Calculated properties

rev-vdW-DF2 run on Mn2CoZn (P4mm, No. 99), (100)-plane biaxial strain: +0.75% finished: mean density of states in a window of roughly ±0.2 eV centred on E_F = 1.089 states/eV per atom, average electron speed at the Fermi level = 1.636 10⁵ m/s, spin polarization P close to the Fermi level = 12.17 %, maximum local spin moment = 3.246 Bohr magnetons